Calculated properties

formula  symmetry  functional  lowest optical-branch frequency at the BZ center (negative for an imaginary mode) [1/cm]
NbW2SiGe5  Cm  PET-MAD-S 1.6 (machine-learned potential)  140.7